- SiH3Cl adsorbed on the Mo (110) facet: rev-vdW-DF2 (remark: some starts fell apart, so it may be short-lived) closest Si(ads)–Mo(surf) contact 2.50 Å, closest H(ads)–Mo(surf) contact 1.82 Å, largest Si-H bond length inside the adsorbate 1.76 Å, Si–Cl bond length in the adsorbate 2.07 Å